Formula  Space group  Method  net magnetization [μB/atom]
BaCo<sub>2</sub>F<sub>6</sub> (barium cobalt fluoride)  P-31m  DFT-PBEsol  0.67